Simulation summary

According to DFT-LDA, Cd4SeTe3 [R-3m] has a calculated density of 7.537 g cm⁻³, an average nearest-neighbor distance ⟨dNN⟩ of 2.907 Å, a lattice parameter along the a axis of 4.121 Å, a unit cell dimension c of 40.97 Å and a Cd-site bond length averaged over the 6 nearest neighbours of 2.929 Å.